Calculated properties

SnPb₆GeSe₈ [Cm, #8]
functional: r²SCAN+rVV10
atomic volume: 30.5 Å3/atom

zirconium palladium silicide (ZrPdSi) [P-62m, #189]
functional: r2SCAN
atomic volume: 16.5 Å3/atom

ScBN₂ [P3m1, #156]
functional: PBEsol
atomic volume: 10.0 Å3/atom

Ta-Mo compound Ta₂Mo [P-3m1, #164]
functional: MACE-MPA-0 (machine-learned potential)
atomic volume: 17.3 Å3/atom

La-Cd-Ga compound La₂Cd₃Ga₂ [C2/m, #12]
functional: r2SCAN
atomic volume: 24.7 Å3/atom

indium gallium aluminum selenide (InGaAl₄Se₆) [Cm, #8]
functional: rev-vdW-DF2
atomic volume: 26.0 Å3/atom

CaScSb [I4/mmm]
functional: SevenNet-0 (machine-learned potential)
atomic volume: 27.2 Å3/atom

CuCoCl3Br [P1]
functional: MACE-MPA-0 (machine-learned potential)
atomic volume: 29.7 Å3/atom

sodium copper zirconium telluride (NaCuZrTe₃) [Pnma, #62]
functional: r²SCAN+D3(BJ)
atomic volume: 26.7 Å3/atom

TlAsF6 [R-3]
functional: PBEsol
atomic volume: 15.6 Å3/atom

Al5AsTeSe3 [Imm2]
functional: r²SCAN-L
atomic volume: 20.9 Å3/atom

V2PtNi8 [C2/m]
functional: PBEsol
atomic volume: 11.1 Å3/atom